{"formula": "CaAgCoAs₂", "sg": "I4̄m2", "xc": "SevenNet-l3i5 (machine-learned potential)", "ΔH_f [eV atom⁻¹]": -0.33}
{"formula": "HfSn₂SSe₅", "case": "2D sheet", "xc": "HSE06@PBE", "remark": "doubtful", "electron affinity χ [eV]": 5.45}
{"formula": "HfSi₃C₂Ge₂", "sg": "P3m1", "case": "at 4 GPa", "xc": "PBE", "lattice parameter a [angstrom]": 3.099, "cell length c [angstrom]": 14.06, "ρ [g/cc]": 6.137, "avg. NN distance r_NN [angstrom]": 2.131}
{"formula": "GdAgS2", "sg": "R3m", "case": "-3.6% biaxial strain in the (0001) plane", "xc": "PBE", "lattice parameter a [angstrom]": 4.263, "cell length c [angstrom]": 20.08, "ρ [g/cc]": 5.190, "avg. NN distance r_NN [angstrom]": 2.537, "d_min(Ag–first shell) [angstrom]": 2.472, "longest Ag bond length in the first coordination shell [angstrom]": 2.906}